Calculated properties

| formula | system | theory | ⟨Al–C⟩ [angstrom] | ⟨Al–As⟩ [angstrom] | closest intermolecular C···H contact [angstrom] | shortest intermolecular d(H···H) [angstrom] | shortest intermolecular d(C···C) [angstrom] |
|---|---|---|---|---|---|---|---|
| solid Al2(C8H18As)2(Et)4 (C8H18As has SMILES CC(C)(C)[As-]C(C)(C)C) | molecular crystal, SG P2/c, 2 f.u./primitive cell, hypothetical packing modeled on the In analog | rev-vdW-DF2 | 2.006 | 2.588 | 2.75 | 2.36 | 3.62 |